crystal, system, functional, remark, "transition-state destabilization relative to the clean surface, both energies referenced to the gas (positive = less stable) [eV]"
the reaction Ru(CH2CHCHCH2)(PhEt)* + O* → Ru(cyclo[C(CHCH3)CHCHCHCHCH])(CH2CHCHCH2)* + OH* on Ru(0001) precovered with 7.5 O per nm², "1.59 nm² cell, PhEt: ethylbenzene", r2SCAN+rVV10//rev-vdW-DF2, "the same calculation in rev-vdW-DF2 missed its lab check on clean surfaces' barriers; the barrier may be far too high, as the path may not begin at the reactant's lowest pose; the barrier may be too low, as DFT didn't follow the whole path; the clean surface's cell may differ in width", 1.38